Simulation summary

Ag3AsS4 (Pmn21), (100) surface, 3.9 Å film by r2SCAN+D3(BJ)-ATM => surface energy γ 0.6 J/m^2
BiIn5Ag2Ni2 (11-20) (P3m1), slab thickness = 4.5 Å by HISS (remark: doubtful: it includes the strain energy of another functional's geometry) => surface energy γ 0.5 J/m^2